Computed values

Si(100)-(2×1), with one OH and one H on each dimer, and every OH on the same side of the row, reaction O-H* + Ru(EtCp)2 → O-Ru(EtCp)* + EtCpH (Ru(EtCp)2 = bis(ethylcyclopentadienyl)ruthenium) at a full inhibitor layer of (dimethylamino)trimethylsilane (bound by SiMe3(NMe2) + H* → SiC3H9* + C2H7N; 3.4 per nm²), less one molecule per cell,, 1.18 nm² cell by HSE06-D3(BJ)//r²SCAN+rVV10 (remark: not checked against measurements) -> ΔE_rxn (separated reactants → adsorbed products) 1.52 eV
tetragonal zirconium oxide, substitutional B impurity at the O site (B_O), using elemental reference phases for the atomic chemical potentials by hybrid DFT (HSE06) (remark: not checked against measurements) -> formation energy at the VBM for charge state -3 21.77 eV
a-Si3N4 with 4.3 NH2/nm² and 4.3 NH/nm², reaction [C2H3O2]* + RuCpEt(CO)2 → [C2H3O2]Ru(C5H5)Et(CO)* + CO (RuCpEt(CO)2 = dicarbonyl(cyclopentadienyl)(ethyl)ruthenium) at a full inhibitor layer of acetic acid (bound by AcOH + NH2* → C2H3O2* + NH3; 4.3 per nm²), in-plane cell area 1.16 nm², pressure of the gas 10 Pa by transition-state theory on r²SCAN+rVV10 (remark: not checked against measurements; from a constrained structure, not a true saddle; its edge-sharing tetrahedra may be unusually reactive; one patch of a glass that a learned potential made; the separated products may be too high; the slab has a lower form; with estimated vibrations) -> log10 of net reaction events per site per second at 150 °C, disregarding competing reactions -21.7, log10 of net reaction events per site per second at 250 °C, disregarding competing reactions -18.3, log10 of net reaction events per site per second at 350 °C, disregarding competing reactions -15.9
bare (101) surface of anatase TiO2, Cl atom (in Cl2Hf; bonded to Hf) of the adsorbed product of the step HfCl3* → HfCl2* + Cl* (earlier: HfCl4 dissociates at its bond to Cl), coverage 0.86 × 10¹⁴ cm⁻² by r²SCAN ΔSCF on r²SCAN+rVV10 geometries (remark: not checked against measurements; the product may have lower forms) -> Cl 2p3/2 core-level shift with respect to Hf-bound Cl in gaseous HfCl4 -2.21 eV, Cl 2p3/2 initial-state shift vs. Hf-bound Cl in HfCl4(g) -1.02 eV, final-state contribution to the Cl 2p3/2 core-level shift relative to Cl bonded to Hf in gas-phase HfCl4 -1.19 eV
electron-induced heterolytic dissociation CF3CH2CH3 → CF3CH2⁻ + CH3⁺ in the gas phase, parent molecule: 1,1,1-trifluoropropane by PBE0-D3(BJ)//ωB97X-D3(BJ) (remark: not checked against measurements) -> thermodynamic threshold (T = 0 K) 12.55 eV
pseudomorphic Nb on W(100), 2 monolayers by r²SCAN+rVV10 (remark: the slab's magnetism may be an artefact) -> work function, φ 4.01 eV, nearest-neighbor distance from the first layer to substrate W 2.76 Å, first-layer Bader charge per atom 0.41 e, surface-layer spin moment per atom, magnitude, from Hirshfeld analysis 0.14 μB, first moment of the top layer's d-projected DOS relative to EF 0.56 eV
the gas-phase dissociative ionization e⁻ + PtCl2 → PtCl + Cl⁺ + 2 e⁻ by B2GP-PLYP-D3(BJ)//ωB97X-D3(BJ) (remark: not checked against measurements) -> thermodynamic threshold (T = 0 K) 16.37 eV
adlayer of MeCp on Si-terminated ZrSi2(021) (axes c < a < b), slab cell with a surface area of 1.53 nm² by rev-vdW-DF2 (remark: not checked against measurements) -> E_f per adsorbate at 0.7 nm⁻² (average, referenced to CH4(g) and H2(g)) 5.38 eV, E_f per adsorbate at 1.3 nm⁻² (average, referenced to CH4(g) and H2(g)) 5.39 eV, E_f per adsorbate at 2.0 nm⁻² (average, referenced to CH4(g) and H2(g)) 5.56 eV, E_f per adsorbate at 2.6 nm⁻² (average, referenced to CH4(g) and H2(g)) 5.70 eV, E_f per adsorbate at 3.3 nm⁻² (average, referenced to CH4(g) and H2(g)) 5.78 eV, E_f per adsorbate at 3.9 nm⁻² (average, referenced to CH4(g) and H2(g)) 5.99 eV